Simulation summary

Q: What does r2SCAN+rVV10 shifted to the HSE06 gap give for C26H26N2S4 in No. 1?
A: The n (λ = 589 nm, E at 27° to c) is 1.80, the refractive index at 589 nm in a direction 16° from the b axis is 1.95 and the RI at 589 nm (vibration direction 18° from a) is 2.12.